DFT results

| compound | symmetry | functional | remark | top optical phonon [cm-1] |
|---|---|---|---|---|
| Sc2FeCo3 | P63/mmc | PET-OMat-S (machine-learned potential) | without LO-TO splitting | 300 |
| Mg2RhAl3 | P63/mmc | PET-OMat-S (machine-learned potential) | without LO-TO splitting | 467 |